DFT results

potassium yttrium zinc chloride KYZnCl6 (No. 149) | HSE | calculated energy gap: 5.76 eV
Ti2ZrGeO8 (No. 8), at p = 10 GPa | r²SCAN | me*: 1.10 m_0